Formula  Space group  System  Method  Result
Hf₂Al  Cmcm  -  MS-PBEl  electronic density of states near the Fermi level (within about 0.2 eV) 0.765 states/eV per atom
TiFeCoIn  F4̄3m  -  DFT (PBEsol)  V/N 13 Å³ per atom
PbSn2HgTe4  Imma  Imma order with 62% unlike pairs  HSE06 hybrid DFT  electronic density of states near the Fermi level (within about 0.4 eV) 0.247 states/eV per atom
monoclinic WO₃  P2₁/c  +1.5% shear strain between [010] and [001]  HSE06 hybrid DFT  average nearest-neighbour interatomic distance 1.778 angstrom; minimum distance from O to its nearest neighbors 1.760 angstrom; maximum first-shell O–neighbour separation r_max 1.963 angstrom